Simulation summary

* H-terminated Si(111) (one H per top Si atom) with 5.2 H per nm² additionally adsorbed, 1.15 nm² cell: r2SCAN+rVV10 (remark: a rebuilt layer, which a real surface needn't reach) Q_Bader (mean, before modification) of surface Si that ends up bonded to 1 added H 0.51 e, mean net atomic charge (Bader) after modification, surface Si with 1 added H neighbours 1.19 e, average initial length of the Si–Si back bonds left unbroken by the modification, for surface Si atoms that bond to 1 added H 2.349 Å, mean d(Si–Si) of intact back bonds, post-modification, surface Si with 1 added H 2.338 Å
* O vacancy near the interface of HfO2/SiO2 on the Si(110) substrate, 1.5 Å into the amorphous HfO2 from interface 2, the first interface of SiO2 with HfO2, at a site bonded to 3 Hf: HISS (remark: one site in one model; the same calculation in HSE06 missed its lab check) thermodynamic transition level ε(+1/0) relative to the Si valence band maximum 0.96 eV
* reaction Ru(C6H6)(tmm)* → Ru(tmm)* + C6H6* on Ru(0001), tmm: trimethylenemethane: optB88-vdW//rev-vdW-DF2 (remark: the same calculation in rev-vdW-DF2 missed its lab check; the path may rise further; only an estimate, as no saddle converged) activation barrier relative to the adsorbed reactant 1.16 eV, E_TS relative to the gas-phase reactant -0.48 eV
* rhombohedral ordered PbZr0.5Ti0.5O3 in R3m, Cr substituting for Zr: r2SCAN with HSE06 band edges (remark: less sure for a partly filled d or f shell; a charge may not be stable; the host's gap is unsure; this method missed its lab check) (+/2+) charge transition level above the VBM 1.18 eV, (+/2+) charge transition level below the CBM 2.70 eV, (0/+) charge transition level above the VBM 1.24 eV, (0/+) charge transition level below the CBM 2.64 eV, (-/0) charge transition level above the VBM 1.36 eV, (-/0) charge transition level below the CBM 2.52 eV